formula & space group & system & method & surface energy [J/m²] \\
\hline
BaSrCrO$_4$ & #11 & (110) facet, d$_{slab}$ = 8.0 Å & DFT-r2SCAN & 0.69 \\